HSE03 run on Zr10Ga3Bi3 (No. 189), neutral V_Bi, 32-atom cell finished: D(E) averaged from about 0.4 eV below to about 0.4 eV above EF = 0.625 states/eV per atom
TASK run on CuSbSe (No. 62) finished: theoretical minimum direct band gap = 0.241 eV
PBEsol run on Sr2NiCu (No. 160), neutral V_Ni, 28-atom cell, from the pure elements finished: formation enthalpy = 0.40 eV
optB88-vdW run on Ir2PdSn4 (No. 166), Pb_Sn (6-fold site), 1 in 16 finished: D(E) averaged from about 0.4 eV below to about 0.4 eV above EF = 0.440 states/eV per atom
PET-OMAD-S+D3(BJ) (machine-learned potential) run on CdBr2 (No. 12) finished: volume = 26.8 Å³/atom
r²SCAN+rVV10 run on SnS2 (No. 12), P_S, 1 in 24 finished: total spin moment per cell = 1 μ_B, max. atomic spin moment ms = 0.548 μ_B
LDA run on W2IrPt (No. 123) (remark: doubtful: it includes the strain energy of another functional's geometry) finished: E_form = -0.27 eV/atom
r²SCAN+SOC run on SnGeSi10 (No. 156), Al_Si (site 9 of 10), 1 in 40 (remark: doubtful) finished: ΔE_sub = 0.32 eV
PBEsol run on UTcC2 (No. 62), N_C (next to 2 Tc and 4 U), 6.25% N finished: D(E) averaged from about 0.4 eV below to about 0.4 eV above EF = 1.185 states/eV per atom
PBEsol run on YMoN3(110) (No. 26), 12.1 Å film finished: theoretical minimum direct band gap = 1.337 eV
PBEsol+U run on cubic UO2, N_O, 1 in 16 (remark: doubtful) finished: spin polarization ratio near the Fermi energy = 100 %
HSE03 run on ScHfAg(001) (No. 62), 18.1 Å film finished: theoretical bandgap energy = 0.00 eV
HSEsol run on SrGa5 (P6/mmm), (11-20) surface, 4.6 Å film finished: theoretical bandgap energy = 0.00 eV
optPBE-vdW run on TaSn3S8 (No. 12) finished: D(E) averaged from about 0.4 eV below to about 0.4 eV above EF = 0.207 states/eV per atom
r2SCAN run on V2PtNi8(100) (No. 12), 12.4 Å film (remark: doubtful: it includes the strain energy of another functional's geometry) finished: surface energy per unit area = 3.03 J/m²
HSE06 run on La2Rh3Al (No. 166), neutral V_La, 24-atom cell finished: D(E) averaged from about 0.4 eV below to about 0.4 eV above EF = 0.349 states/eV per atom
SevenNet-0 (machine-learned potential) run on Rh2Co3 (No. 166) finished: volume = 12.2 Å³/atom
LDA run on NaLiS (P4/nmm), Pb substituting for Na, 25% Pb (remark: doubtful) finished: total spin moment per cell = 0.296 μ_B, max. atomic spin moment ms = 0.070 μ_B
PBEsol run on FePd3Cu(100) (No. 63), 7.8 Å film finished: work function φ = 4.88 eV
PBEsol run on Ag5Al3(11-20) (No. 160), 5.8 Å film finished: surface energy per unit area = 1.12 J/m²
PBEsol run on ordered Hf0.5Ti1.5CN (No. 99) finished: elastic stiffness coefficient c33 = 608.5 GPa, elastic stiffness coefficient c44 = 187.3 GPa, polycrystalline Poisson's ratio ν (Hill average) = 0.201, speed of sound (longitudinal, polycrystalline) = 8.446 km s⁻¹, transverse wave speed cT in a polycrystalline solid = 5.167 km s⁻¹, θD from elastic constants = 782.0 K
HISS run on Ir3Rh5(110) (No. 123), 3.8 Å film finished: D(E) averaged from about 0.2 eV below to about 0.2 eV above EF = 0.996 states/eV per atom
PBEsol run on Fe8Si (No. 139) (remark: doubtful) finished: bulk modulus K = 192 GPa
r2SCAN run on MgY2Ga2 (No. 127), neutral Y_Ga, 30-atom cell finished: D(E) averaged from about 0.4 eV below to about 0.4 eV above EF = 0.591 states/eV per atom
HSE12s run on La3Pt3Ni (No. 44) finished: D(E) averaged from about 0.2 eV below to about 0.2 eV above EF = 0.585 states/eV per atom
HSEsol run on ZrNb2Te6 (No. 12), 2D sheet, 1 layer finished: theoretical bandgap energy = 0.00 eV
rev-vdW-DF2 run on Hf4SiP (No. 124) finished: D(E) averaged from about 0.4 eV below to about 0.4 eV above EF = 0.393 states/eV per atom
HSE06 run on Ag3AsO4 (No. 2), neutral As_i, 32-atom cell, from the pure elements (remark: doubtful: it includes the strain energy of another functional's geometry) finished: formation enthalpy = 2.69 eV
SCAN+rVV10 run on Ta2NbVN4 (No. 187), C_N (next to 3 Ta and 3 V), 1 in 16 (remark: doubtful: it includes the strain energy of another functional's geometry) finished: ΔE_sub = 2.02 eV
PBEsol run on fergusonite-type EuNbO4, Hf_Eu, 1 in 4 finished: D(E) averaged from about 0.4 eV below to about 0.4 eV above EF = 0.871 states/eV per atom, spin polarization ratio near the Fermi energy = 100 %, total spin moment per cell = 19 μ_B, max. atomic spin moment ms = 6.248 μ_B
r2SCAN run on TiNb (No. 221) finished: lattice parameter along the a axis = 3.260 Å, density = 6.749 g/cc, nearest-neighbor distance averaged over all atoms = 2.823 Å, shortest nearest-neighbor distance = 2.823 Å
r²SCAN+D3(BJ) run on cinnabar-type HgSe (P3221), Nb substituting for Hg, 1 in 12 (remark: doubtful: it includes the strain energy of another functional's geometry) finished: ΔE_sub = 0.66 eV